First-principles data

| Compound | Case | Method | Remark | Reaction free energy ΔG at 200 °C and 1 bar [kJ/mol] | Reaction free energy ΔG at 300 °C and 1 bar [kJ/mol] | Reaction free energy ΔG at 400 °C and 1 bar [kJ/mol] |
|---|---|---|---|---|---|---|
| gas-phase ligand exchange Cu(iPr-amd) + Zn(C2H5)2 → Cu(C2H5) + Zn(iPr-amd)(C2H5) | iPr-amd: N,N'-diisopropylacetamidinate | ωB97M-V//ωB97X-D3(BJ) | not checked against measurements | -25.1 | -24.2 | -23.2 |